Computed values

* gas-phase dissociative ionization e⁻ + SbH2(NEtMe) → SbH2 + NEtMe⁺ (rearranged) + 2 e⁻: r2SCAN-D4//ωB97X-D3(BJ) (remark: not checked against measurements) thermochemical threshold energy at 0 K 7.13 eV
* gas-phase reaction WEt5 → WEt4 + Et: PBE0-D3(BJ) W-C distance to the leaving ligand in the reactant 2.153 Å, total Wiberg-Mayer bond order to the leaving ligand 0.85, relaxed force constant of the bond that breaks 209 N/m, Bader charge on the leaving ligand in the reactant -0.32 e, electronic dissociation energy to unrelaxed fragments 275 kJ/mol
* Ca-doped polar orthorhombic ZrO₂ (Pca2₁) with Ca on 3.12% of cation sites and charge-compensating vacancies on 1.56% of O sites, clamped to the polar phase's (111) plane at -1% biaxial strain, in its own lowest orientation, one quasi-random Zr31CaO63 cell: r2SCAN+rVV10 (remark: not checked against measurements) calculated band gap (counting any defect levels) 3.90 eV
* gas-phase dissociative ionization e⁻ + Nb(OEt) → Nb⁺ + OEt + 2 e⁻: B2GP-PLYP-D3(BJ)//ωB97X-D3(BJ) (remark: not checked against measurements; an atom's spin-orbit lowering may be too small; a structure keeps a stray imaginary mode) thermochemical threshold energy at 0 K 10.99 eV
* a 4-atom Ru cluster on α-cristobalite SiO2(101) with 4.9 NH2 per nm², lowest flat-lying form: r2SCAN+rVV10 (remark: may include a change of the surface itself; the surface is metastable, as it has a lower form; the flat form isn't level) shortest Ru-Ru distance within the cluster 2.23 Å, shortest distance to a surface N atom 2.21 Å, net Bader charge on the cluster -0.12 e, net Hirshfeld spin moment on the cluster 0.1 μB, adhesion energy against the free cluster frozen in this shape (positive if bound) 2.60 eV
* 4H-SiC (P63mc) with As on 1.56% of the Si sites (7.6×10²⁰ cm⁻³), periodic array of neutral dopants, site beside 4 C (quasi-cubic), at the undoped r2SCAN lattice, site symmetry 3m, no spin-orbit coupling: TASK on r2SCAN geometries (remark: the same calculation in HSE06 missed its lab check; another form is close in energy, and other methods may prefer it) Fermi level above the valence band edge 3.224 eV, optical effective mass of the electrons 0.441 m_e, unscreened plasma energy 1.54 eV
* gas-phase dissociative ionization e⁻ + Ru(allyl)I → RuI⁺ + allyl + 2 e⁻: CCSD(T)//ωB97X-D3(BJ) (remark: not checked against measurements) thermochemical threshold energy at 0 K 11.03 eV
* wurtzite-type Al₀.₇₅Sc₀.₂₅N with boron substituted on 8.33% of the cation sites, (0001) film at +2% biaxial strain, one quasi-random Al32Sc12B4N48 cell, lowest unconstrained path found for polarization reversal in 48 formula units: HSE06 on r2SCAN+rVV10 geometries calculated band gap (at the transition state) 3.72 eV
* Li₂IrIn intermetallic [F4̄3m]: r2SCAN+SOC (remark: not checked against measurements) Fermi surface area summed over both spins 25.8 Å⁻², mean Fermi velocity 8.10 ×10⁵ m/s, density of states at the Fermi level 0.318 states/(eV atom)
* OH* → H* + O* on I-precovered Ru(0001) (5.9 I/nm²), 1.02 nm² cell: optB88-vdW//rev-vdW-DF2 (remark: the same calculation in rev-vdW-DF2 missed its lab check on clean surfaces' barriers) activation barrier from the adsorbed reactant 1.31 eV, reverse activation barrier from the separately adsorbed products 1.48 eV, energy of the transition state less that on the clean surface, both relative to the gas 0.70 eV
* RuAl intermetallic [Pm3̄m], ledge along [011] on the (100) surface terminated by the Al layer, unreconstructed, one layer high, from the vicinal (2 -1 1) surface with terraces 4.2 Å wide, third lowest-energy edge termination in PBEsol at midway chemical potentials, whose least coordinated atom is Ru with 8 neighbours, with 1 fewer Al atom per period than the crystal and its terraces would have: DFT-PBEsol (remark: the same calculation in r2SCAN+rVV10 missed its lab check) step formation energy per period (chemical potentials midway between the pure elements' limits) 2365 meV, step formation energy per length (chemical potentials midway between the pure elements' limits) 561.6 meV/Å, step formation energy per period (Ru-rich, at pure Ru's chemical potential) 1751 meV, step formation energy per period (Al-rich, at pure Al's chemical potential) 2979 meV
* β-Si₃N₄(0001) substrate with reactive-site densities of 6.0 NH₂/nm² and 6.0 NH/nm², reaction N-H* + Si2Cl6 → N-Si(SiCl3)Cl2* + HCl (first ligand exchange; SiCl3 = trichlorosilyl), 1.50 nm² cell: rev-vdW-DF2//r2SCAN+rVV10 (remark: r2SCAN+rVV10 missed its lab check on barriers; other bonds change too) reverse barrier (from the adsorbed products) 1.09 eV, overall barrier (largest rise from any state to a later one, desorption included) 0.85 eV
* 2H-AlN, Va_{Al}–Hᵢ complex, in its lowest form at each charge: DFT-r2SCAN (remark: not checked against measurements) transition level above valence band (-1/-2) 1.86 eV, pressure coefficient of the transition level's height above the valence band (-1/-2) 8 meV/GPa, pressure coefficient of the transition level's depth below the conduction band (-1/-2) 34 meV/GPa
* the aqueous conversion of [Zr(C2O4)(H2O)6]²⁺ (dodecahedral, singlet, ligand bound by 2 carboxyl O) to [Zr(C2O4)(H2O)5]²⁺ (capped trigonal prismatic, singlet, ligand bound by 2 carboxyl O), balanced by liquid water; ligand, in any protonation state: oxalate: PBE0-D3(BJ)/SMD//B3LYP-D4 with no outer waters (remark: not checked against measurements) standard Gibbs energy change at 25 °C 7.1 kJ/mol
* 4H-SiC (space group P6₃mc) in which As replaces 2.78% of the Si atoms (1.3×10²¹ cm⁻³), periodic array of neutral dopants, site beside 4 C (quasi-cubic), at the undoped r2SCAN lattice, site symmetry 3m: DFT-r2SCAN (remark: not checked against measurements; another form is close in energy, and other methods may prefer it) lattice strain along c if the cell were freed 0.125 %, lattice strain perpendicular to c if the cell were freed 0.134 %, linear lattice strain per dopant density 0.97 Å³, calculated change in the band gap from the dopants' lattice strain alone 0.001 eV
* Pb adatom on free-standing graphene with a divacancy having 4 edge C atoms substituted by N, where it lands: r2SCAN+rVV10 (remark: this method missed its lab check) distance from the sheet's mid-plane 1.42 Å